{"formula": "potassium thorium platinum antimonide (KThPt2Sb2)", "sg": "P-3m1, no. 164", "xc": "r2SCAN+rVV10", "average atomic basin volume of potassium from Bader analysis [Å3]": 22.3, "average atomic basin volume of thorium from Bader analysis [Å3]": 21.3, "average atomic basin volume of platinum from Bader analysis [Å3]": 28.1, "average atomic basin volume of antimony from Bader analysis [Å3]": 32.3}